Calculated properties

[WC] Al2O3 (aluminium oxide) [R3m], (0001) in-plane biaxial strain of +3%: energy relative to the unstrained structure = 25.68 meV/atom, mean in-plane stress (negative in compression) = 14.10 GPa